Calculated properties

PBEsol at r2SCAN's lattice run on cubic diindium trioxide, Cl incorporated on the O sublattice (Cl_O), charge state +1, C1 symmetry finished: interatomic distance d_Cl–In from the defect Cl, averaged over 2 adjacent In atoms = 2.445 Å